{"formula": "Sn₈IrCa₄", "sg": "Pmm2", "xc": "DFT-r2SCAN", "unscreened plasma energy of free electrons [eV]": 3.58, "least unscreened plasma energy over polarisations [eV]": 2.08, "lowest plasmon [eV]": 12.89, "plasmonic quality −ε1/ε2 at 633 nm": 0.81, "sunlight absorbed by an opaque piece [%]": 33, "daylight through a 10 nm film [%]": 31}
{"formula": "SnScLa", "sg": "I4/mmm", "xc": "DFT-r2SCAN", "unscreened plasma energy of free electrons [eV]": 1.83, "least unscreened plasma energy over polarisations [eV]": 1.36, "lowest plasmon [eV]": 12.77, "sunlight absorbed by an opaque piece [%]": 53, "daylight through a 10 nm film [%]": 31, "width of hyperbolic range [eV]": 0.00}